Simulation summary

crystal & system & functional & result \\
\hline
isolated neutral Mn–Bi atom pair & lowest of the calculated electronic states & scalar-relativistic r2SCAN & energy of the highest occupied orbital at an internuclear distance of 1.4 Å -5.20 eV; energy of the highest occupied orbital at an internuclear distance of 1.5 Å -4.90 eV; energy of the highest occupied orbital at an internuclear distance of 1.6 Å -4.71 eV; energy of the highest occupied orbital at an internuclear distance of 1.8 Å -4.39 eV; energy of the highest occupied orbital at an internuclear distance of 2 Å -4.26 eV; energy of the highest occupied orbital at an internuclear distance of 2.2 Å -4.17 eV \\
isolated neutral Na–Sc atom pair & lowest of the calculated electronic states & scalar-relativistic r2SCAN & energy of the highest occupied orbital at an internuclear distance of 0.125 Å -3.46 eV; energy of the highest occupied orbital at an internuclear distance of 0.15 Å -3.39 eV; energy of the highest occupied orbital at an internuclear distance of 0.2 Å -2.57 eV; energy of the highest occupied orbital at an internuclear distance of 0.25 Å -3.99 eV; energy of the highest occupied orbital at an internuclear distance of 0.3 Å -4.95 eV; energy of the highest occupied orbital at an internuclear distance of 0.35 Å -5.10 eV \\
isolated neutral P–Rh atom pair & lowest of the calculated electronic states & scalar-relativistic r2SCAN & energy of the highest occupied orbital at an internuclear distance of 0.5 Å -5.23 eV; energy of the highest occupied orbital at an internuclear distance of 0.6 Å -5.82 eV; energy of the highest occupied orbital at an internuclear distance of 0.7 Å -5.69 eV; energy of the highest occupied orbital at an internuclear distance of 0.8 Å -5.05 eV; energy of the highest occupied orbital at an internuclear distance of 0.9 Å -4.72 eV; energy of the highest occupied orbital at an internuclear distance of 1 Å -4.28 eV \\
an isolated pair of neutral La and Tl atoms & lowest electronic state found & scalar-relativistic r2SCAN & energy of the highest occupied orbital at an internuclear distance of 0.9 Å -2.97 eV; energy of the highest occupied orbital at an internuclear distance of 1 Å -3.16 eV; energy of the highest occupied orbital at an internuclear distance of 1.1 Å -3.29 eV; energy of the highest occupied orbital at an internuclear distance of 1.2 Å -3.49 eV; energy of the highest occupied orbital at an internuclear distance of 1.3 Å -3.56 eV; energy of the highest occupied orbital at an internuclear distance of 1.4 Å -3.54 eV \\
isolated neutral Ba–Hf atom pair & lowest of the calculated electronic states & scalar-relativistic r2SCAN & energy of the highest occupied orbital at an internuclear distance of 2.6 Å -2.61 eV \\
isolated neutral Y–Ba atom pair & lowest of the calculated electronic states & scalar-relativistic r2SCAN & energy of the highest occupied orbital at an internuclear distance of 0.35 Å -4.31 eV; energy of the highest occupied orbital at an internuclear distance of 0.4 Å -3.56 eV; energy of the highest occupied orbital at an internuclear distance of 0.45 Å -3.58 eV; energy of the highest occupied orbital at an internuclear distance of 0.5 Å -3.94 eV; energy of the highest occupied orbital at an internuclear distance of 0.6 Å -3.26 eV; energy of the highest occupied orbital at an internuclear distance of 0.7 Å -2.61 eV \\
an isolated pair of neutral Mn and Co atoms & lowest electronic state found & scalar-relativistic r2SCAN & energy of the highest occupied orbital at an internuclear distance of 1.2 Å -3.74 eV; energy of the highest occupied orbital at an internuclear distance of 1.3 Å -3.77 eV; energy of the highest occupied orbital at an internuclear distance of 1.4 Å -3.16 eV; energy of the highest occupied orbital at an internuclear distance of 1.5 Å -3.49 eV; energy of the highest occupied orbital at an internuclear distance of 1.6 Å -3.75 eV; energy of the highest occupied orbital at an internuclear distance of 1.8 Å -3.96 eV \\
isolated neutral S–Hg atom pair & lowest of the calculated electronic states & scalar-relativistic r2SCAN & energy of the highest occupied orbital at an internuclear distance of 2.2 Å -5.78 eV; energy of the highest occupied orbital at an internuclear distance of 2.4 Å -5.93 eV \\
free pair of neutral titanium atoms & lowest of the calculated electronic states & scalar-relativistic r2SCAN & energy of the highest occupied orbital at an internuclear distance of 0.2 Å -8.15 eV; energy of the highest occupied orbital at an internuclear distance of 0.25 Å -7.13 eV; energy of the highest occupied orbital at an internuclear distance of 0.3 Å -5.73 eV; energy of the highest occupied orbital at an internuclear distance of 0.35 Å -4.18 eV; energy of the highest occupied orbital at an internuclear distance of 0.4 Å -3.96 eV; energy of the highest occupied orbital at an internuclear distance of 0.45 Å -3.92 eV \\
isolated neutral N–Rb atom pair & lowest of the calculated electronic states & scalar-relativistic r2SCAN & energy of the highest occupied orbital at an internuclear distance of 0.45 Å -3.66 eV; energy of the highest occupied orbital at an internuclear distance of 0.5 Å -3.32 eV; energy of the highest occupied orbital at an internuclear distance of 0.6 Å -4.55 eV; energy of the highest occupied orbital at an internuclear distance of 0.7 Å -5.30 eV; energy of the highest occupied orbital at an internuclear distance of 0.8 Å -5.06 eV; energy of the highest occupied orbital at an internuclear distance of 0.9 Å -5.05 eV \\
isolated neutral H–Sr atom pair & lowest of the calculated electronic states & scalar-relativistic r2SCAN & energy of the highest occupied orbital at an internuclear distance of 0.25 Å -3.78 eV; energy of the highest occupied orbital at an internuclear distance of 0.3 Å -3.76 eV; energy of the highest occupied orbital at an internuclear distance of 0.35 Å -3.76 eV; energy of the highest occupied orbital at an internuclear distance of 0.4 Å -3.75 eV; energy of the highest occupied orbital at an internuclear distance of 0.45 Å -3.71 eV; energy of the highest occupied orbital at an internuclear distance of 0.5 Å -3.68 eV \\
isolated neutral Sb–Re atom pair & lowest of the calculated electronic states & scalar-relativistic r2SCAN & energy of the highest occupied orbital at an internuclear distance of 1.5 Å -4.82 eV; energy of the highest occupied orbital at an internuclear distance of 1.6 Å -4.50 eV; energy of the highest occupied orbital at an internuclear distance of 1.8 Å -5.36 eV; energy of the highest occupied orbital at an internuclear distance of 2 Å -4.42 eV; energy of the highest occupied orbital at an internuclear distance of 2.2 Å -4.36 eV; energy of the highest occupied orbital at an internuclear distance of 2.4 Å -4.08 eV \\
isolated neutral Ni–Kr atom pair & lowest of the calculated electronic states & scalar-relativistic r2SCAN & energy of the highest occupied orbital at an internuclear distance of 0.6 Å -2.83 eV; energy of the highest occupied orbital at an internuclear distance of 0.7 Å -2.58 eV; energy of the highest occupied orbital at an internuclear distance of 0.8 Å -4.23 eV; energy of the highest occupied orbital at an internuclear distance of 0.9 Å -5.57 eV; energy of the highest occupied orbital at an internuclear distance of 1 Å -6.50 eV; energy of the highest occupied orbital at an internuclear distance of 1.1 Å -6.50 eV \\
isolated neutral Ba–Bi atom pair & lowest of the calculated electronic states & scalar-relativistic r2SCAN & energy of the highest occupied orbital at an internuclear distance of 2.6 Å -3.44 eV; energy of the highest occupied orbital at an internuclear distance of 2.8 Å -3.18 eV \\
isolated neutral Mg–W atom pair & lowest of the calculated electronic states & scalar-relativistic r2SCAN & energy of the highest occupied orbital at an internuclear distance of 1.2 Å -3.43 eV; energy of the highest occupied orbital at an internuclear distance of 1.3 Å -3.69 eV; energy of the highest occupied orbital at an internuclear distance of 1.4 Å -3.89 eV; energy of the highest occupied orbital at an internuclear distance of 1.5 Å -3.82 eV; energy of the highest occupied orbital at an internuclear distance of 1.6 Å -3.76 eV; energy of the highest occupied orbital at an internuclear distance of 1.8 Å -3.91 eV \\
isolated neutral V–Co atom pair & lowest of the calculated electronic states & scalar-relativistic r2SCAN & energy of the highest occupied orbital at an internuclear distance of 0.2 Å -2.98 eV; energy of the highest occupied orbital at an internuclear distance of 0.25 Å -4.96 eV; energy of the highest occupied orbital at an internuclear distance of 0.3 Å -5.48 eV; energy of the highest occupied orbital at an internuclear distance of 0.35 Å -5.93 eV; energy of the highest occupied orbital at an internuclear distance of 0.4 Å -6.08 eV; energy of the highest occupied orbital at an internuclear distance of 0.45 Å -4.67 eV \\
isolated neutral Cl–Cr atom pair & lowest of the calculated electronic states & scalar-relativistic r2SCAN & energy of the highest occupied orbital at an internuclear distance of 1.8 Å -4.65 eV; energy of the highest occupied orbital at an internuclear distance of 2 Å -5.01 eV \\
an isolated pair of neutral Mn and Sr atoms & lowest electronic state found & scalar-relativistic r2SCAN & energy of the highest occupied orbital at an internuclear distance of 0.25 Å -3.38 eV; energy of the highest occupied orbital at an internuclear distance of 0.3 Å -4.27 eV; energy of the highest occupied orbital at an internuclear distance of 0.35 Å -4.64 eV; energy of the highest occupied orbital at an internuclear distance of 0.4 Å -4.98 eV; energy of the highest occupied orbital at an internuclear distance of 0.45 Å -4.61 eV; energy of the highest occupied orbital at an internuclear distance of 0.5 Å -4.00 eV \\
isolated neutral In–Te atom pair & lowest of the calculated electronic states & scalar-relativistic r2SCAN & energy of the highest occupied orbital at an internuclear distance of 0.35 Å -6.28 eV; energy of the highest occupied orbital at an internuclear distance of 0.4 Å -6.40 eV; energy of the highest occupied orbital at an internuclear distance of 0.45 Å -5.92 eV; energy of the highest occupied orbital at an internuclear distance of 0.5 Å -4.08 eV; energy of the highest occupied orbital at an internuclear distance of 0.6 Å -4.37 eV; energy of the highest occupied orbital at an internuclear distance of 0.7 Å -3.06 eV \\
an isolated pair of neutral Cr and Cu atoms & lowest electronic state found & scalar-relativistic r2SCAN & energy of the highest occupied orbital at an internuclear distance of 0.25 Å -4.71 eV; energy of the highest occupied orbital at an internuclear distance of 0.3 Å -6.02 eV; energy of the highest occupied orbital at an internuclear distance of 0.35 Å -5.41 eV; energy of the highest occupied orbital at an internuclear distance of 0.4 Å -6.18 eV; energy of the highest occupied orbital at an internuclear distance of 0.45 Å -5.28 eV; energy of the highest occupied orbital at an internuclear distance of 0.5 Å -4.20 eV \\
an isolated pair of neutral Ne and Cu atoms & lowest electronic state found & scalar-relativistic r2SCAN & energy of the highest occupied orbital at an internuclear distance of 0.15 Å -1.62 eV; energy of the highest occupied orbital at an internuclear distance of 0.2 Å -1.99 eV; energy of the highest occupied orbital at an internuclear distance of 0.25 Å -2.12 eV; energy of the highest occupied orbital at an internuclear distance of 0.3 Å -5.27 eV; energy of the highest occupied orbital at an internuclear distance of 0.35 Å -4.63 eV; energy of the highest occupied orbital at an internuclear distance of 0.4 Å -4.21 eV \\
an isolated pair of neutral Ti and Br atoms & lowest electronic state found & scalar-relativistic r2SCAN & energy of the highest occupied orbital at an internuclear distance of 0.25 Å -1.44 eV; energy of the highest occupied orbital at an internuclear distance of 0.3 Å -2.54 eV; energy of the highest occupied orbital at an internuclear distance of 0.35 Å -2.63 eV; energy of the highest occupied orbital at an internuclear distance of 0.4 Å -3.49 eV; energy of the highest occupied orbital at an internuclear distance of 0.45 Å -3.48 eV; energy of the highest occupied orbital at an internuclear distance of 0.5 Å -3.38 eV \\
an isolated pair of neutral H and Au atoms & lowest electronic state found & scalar-relativistic r2SCAN & energy of the highest occupied orbital at an internuclear distance of 0.3 Å -6.94 eV; energy of the highest occupied orbital at an internuclear distance of 0.35 Å -6.95 eV; energy of the highest occupied orbital at an internuclear distance of 0.4 Å -6.95 eV; energy of the highest occupied orbital at an internuclear distance of 0.45 Å -6.94 eV; energy of the highest occupied orbital at an internuclear distance of 0.5 Å -6.94 eV; energy of the highest occupied orbital at an internuclear distance of 0.6 Å -6.92 eV \\
isolated neutral Ne–Fe atom pair & lowest of the calculated electronic states & scalar-relativistic r2SCAN & energy of the highest occupied orbital at an internuclear distance of 1.6 Å -4.32 eV; energy of the highest occupied orbital at an internuclear distance of 1.8 Å -4.20 eV; energy of the highest occupied orbital at an internuclear distance of 2 Å -4.17 eV; energy of the highest occupied orbital at an internuclear distance of 2.2 Å -4.19 eV; energy of the highest occupied orbital at an internuclear distance of 2.4 Å -4.24 eV; energy of the highest occupied orbital at an internuclear distance of 2.6 Å -4.31 eV \\
an isolated pair of neutral He and Br atoms & lowest electronic state found & scalar-relativistic r2SCAN & energy of the highest occupied orbital at an internuclear distance of 0.7 Å -2.80 eV; energy of the highest occupied orbital at an internuclear distance of 0.8 Å -2.74 eV; energy of the highest occupied orbital at an internuclear distance of 0.9 Å -2.59 eV; energy of the highest occupied orbital at an internuclear distance of 1 Å -2.18 eV; energy of the highest occupied orbital at an internuclear distance of 1.1 Å -2.63 eV; energy of the highest occupied orbital at an internuclear distance of 1.2 Å -3.54 eV \\
isolated neutral Ag–Hf atom pair & lowest of the calculated electronic states & scalar-relativistic r2SCAN & energy of the highest occupied orbital at an internuclear distance of 0.9 Å -4.05 eV; energy of the highest occupied orbital at an internuclear distance of 1 Å -4.12 eV; energy of the highest occupied orbital at an internuclear distance of 1.1 Å -4.23 eV; energy of the highest occupied orbital at an internuclear distance of 1.2 Å -4.11 eV; energy of the highest occupied orbital at an internuclear distance of 1.3 Å -4.16 eV; energy of the highest occupied orbital at an internuclear distance of 1.4 Å -3.93 eV \\
isolated neutral Ne–Cs atom pair & lowest of the calculated electronic states & scalar-relativistic r2SCAN & energy of the highest occupied orbital at an internuclear distance of 3.25 Å -2.26 eV \\
isolated neutral Ne–Ir atom pair & lowest of the calculated electronic states & scalar-relativistic r2SCAN & energy of the highest occupied orbital at an internuclear distance of 0.25 Å -5.08 eV; energy of the highest occupied orbital at an internuclear distance of 0.3 Å -6.05 eV; energy of the highest occupied orbital at an internuclear distance of 0.35 Å -6.06 eV; energy of the highest occupied orbital at an internuclear distance of 0.4 Å -6.06 eV; energy of the highest occupied orbital at an internuclear distance of 0.45 Å -5.92 eV; energy of the highest occupied orbital at an internuclear distance of 0.5 Å -5.55 eV \\
isolated neutral Mn–I atom pair & lowest of the calculated electronic states & scalar-relativistic r2SCAN & energy of the highest occupied orbital at an internuclear distance of 1.3 Å -4.72 eV; energy of the highest occupied orbital at an internuclear distance of 1.4 Å -5.15 eV; energy of the highest occupied orbital at an internuclear distance of 1.5 Å -4.85 eV; energy of the highest occupied orbital at an internuclear distance of 1.6 Å -4.58 eV; energy of the highest occupied orbital at an internuclear distance of 1.8 Å -4.22 eV; energy of the highest occupied orbital at an internuclear distance of 2 Å -4.14 eV \\
isolated neutral Mn–Se atom pair & lowest of the calculated electronic states & scalar-relativistic r2SCAN & energy of the highest occupied orbital at an internuclear distance of 1.2 Å -4.76 eV; energy of the highest occupied orbital at an internuclear distance of 1.3 Å -4.75 eV; energy of the highest occupied orbital at an internuclear distance of 1.4 Å -4.81 eV; energy of the highest occupied orbital at an internuclear distance of 1.5 Å -4.89 eV; energy of the highest occupied orbital at an internuclear distance of 1.6 Å -5.00 eV; energy of the highest occupied orbital at an internuclear distance of 1.8 Å -5.19 eV \\
an isolated pair of neutral Li and Xe atoms & lowest electronic state found & scalar-relativistic r2SCAN & energy of the highest occupied orbital at an internuclear distance of 1.4 Å -2.79 eV; energy of the highest occupied orbital at an internuclear distance of 1.5 Å -2.72 eV; energy of the highest occupied orbital at an internuclear distance of 1.6 Å -2.66 eV; energy of the highest occupied orbital at an internuclear distance of 1.8 Å -2.58 eV; energy of the highest occupied orbital at an internuclear distance of 2 Å -2.55 eV; energy of the highest occupied orbital at an internuclear distance of 2.2 Å -2.56 eV \\
isolated neutral P–Zr atom pair & lowest of the calculated electronic states & scalar-relativistic r2SCAN & energy of the highest occupied orbital at an internuclear distance of 0.5 Å -4.19 eV; energy of the highest occupied orbital at an internuclear distance of 0.6 Å -3.81 eV; energy of the highest occupied orbital at an internuclear distance of 0.7 Å -4.03 eV; energy of the highest occupied orbital at an internuclear distance of 0.8 Å -4.73 eV; energy of the highest occupied orbital at an internuclear distance of 0.9 Å -3.59 eV; energy of the highest occupied orbital at an internuclear distance of 1 Å -3.47 eV \\